Calculated properties

crystal, symmetry, system, functional, remark, result
monoclinic Sn3GeO4, "P2_1, #4", -, DFT (LDA), doubtful: it includes the strain energy of another functional's geometry, heat of formation -1.37 eV atom⁻¹
rhombohedral HgZnS2(11-20) slab, "R3m, #160", film 4.0 angstroms in thickness, HSE06@PBE, -, theoretical band gap E_g 2.82 eV
rhombohedral Cd2SeTe, "R3m, #160", -, MS2, -, theoretical band gap E_g 0.55 eV
tetragonal SiTe2(110) slab, "I-42d, #122", film 6.7 angstroms in thickness, PBE0@PBE, -, E_vac − E_CBM 3.59 eV